Computed values

crystal	system	theory	remark	C_Q (e²qQ/h) of ¹⁷O [MHz]	EFG asymmetry parameter η
amorphous InGaZnO4 (a-InGaZnO4)	O atom (bonded to 1 In, 1 Ga and 1 Zn at 1.93 to 2.07 Å), defect-free quenched configuration #5	DFT (r2SCAN)	such values missed their lab check; a learned potential made the glass; the sign means little, as η is near 1	3.11	0.99